hexagonal Bi$_{2}$Ta$_{3}$S$_{6}$ [P6$_{3}$/mcm]
functional: r²SCAN
average volume per atom: 23 A^3/atom